Simulation summary

[rev-vdW-DF2//r²SCAN+rVV10] clean Si(001)-2×1, strained by −1.5% in its plane, reaction Bi (adatom) + Si (top layer) → Bi (top layer) + Si (adatom) (an adatom's exchange into the top layer), 2.29 nm² cell (remark: not checked against measurements): energy of the products relative to the reactants = -0.13 eV
[r²SCAN] P_Si with additional H near the SiO2/Si(001) interface of model 3, 0.3 angstroms inside the silicon from interface 1 (remark: one site in one model; not checked against measurements): binding energy with respect to atomic H (positive = exothermic binding), q = +1 → +1 = 2.26 eV
[r²SCAN] amorphous GaZnO_x (Ga/Zn = 5/1), O atom (bonded to 2 Ga and 1 Zn; 3.65 Å from the defect) at interstitial H (charge -1; as H on metal; nearest metals Ga at 1.6 Å, Ga at 2.3 Å, Ga at 2.6 Å, Ga at 3.0 Å and Ga at 3.2 Å) (remark: not checked against measurements; a learned potential made the glass; usually not the lowest form at this charge; without the cell's charged background, about 0.2 eV higher per unit of positive charge; with the core hole its sign may differ): initial-state O 1s core-level shift (CLS) from the mean O binding energy in the defect-free film = -0.31 eV, defect-induced initial-state shift in the O 1s binding energy of the same atom = -0.10 eV
[rev-vdW-DF2] parallel-stacked bilayer GaSe in the AbbA BccB configuration, at 2 GPa vertical pressure, sites listed from the bottom up, capitals for anions (remark: not checked against measurements; sensitive to the choice of valence shells): interlayer spacing d (between the facing atomic planes) = 2.918 Å
[ωB97M-V/SMD//B3LYP-D4] Si–Si bond breaking in Si(OH)3–Si(OH)3 by the F⁻ ion in aqueous medium, a molecular cluster model of silicon, 3 extra explicit H2O, [etchant] = 1 M, associative pathway (remark: this method missed its lab check; in ωB97M-V/SMD it lies below a neighboring minimum, so is no barrier from that side): ΔG(TS3, H transfer) vs. separated reactants at 25 °C = 31.8 kJ mol⁻¹
[HSE06 on r²SCAN geometries] Si (Fd-3m), Hf_Si at the 90° Shockley partial, Burgers vector 1/6⟨112⟩, line along ⟨110⟩, glide plane (111), core structure: glide set, with the double-period reconstruction, one defect per 15.4 Å of line (remark: the same calculation in r2SCAN missed its lab check): binding energy to the dislocation (positive = attractive) at a Fermi level 0.09 eV above the VBM = 1.19 eV, binding energy to the dislocation (positive = attractive) at a Fermi level 0.97 eV above the VBM = 1.37 eV
[r²SCAN ΔSCF on HSE06 geometries] Si(001)/SiO2/Hf0.5Zr0.5O2 stack, Hf atom (bonded to 5 O at 1.93 to 2.17 Å; 2.2 Å from the defect's centre; 0.8 Å into the amorphous SiO2 from the SiO2/Hf0.5Zr0.5O2 interface nearest the channel's lower face) at an O vacancy (charge 0; 0.8 Å into the amorphous SiO2 from the SiO2/Hf0.5Zr0.5O2 interface nearest the channel's lower face) in a stack (remark: atoms' shifts narrowly missed their lab check; one small model of the interface; atoms move off their sites; a final state kept from drawing electrons into an empty level; the frozen core made Hf's shifts 21% too large in test molecules; includes this model's interface dipole): Hf 4f binding energy shift relative to the average inside the defect-free amorphous Hf0.5Zr0.5O2 = 0.21 eV
[PBEsol on HSE06 geometries] monoclinic ZrO2 (P21/c), Cl on O's site next to F on O's site, charge +1, spin 1/2, on the O site with 3 Zr at a mean 2.09 Å and the O site with 3 Zr at a mean 2.09 Å, about C1 symmetry, nucleus: Zr with 7 O at 2.05 to 2.26 Å, 3.23 Å from the atom with the most spin (remark: not checked against measurements): e²qQ/h (⁹¹Zr) = -31.9 MHz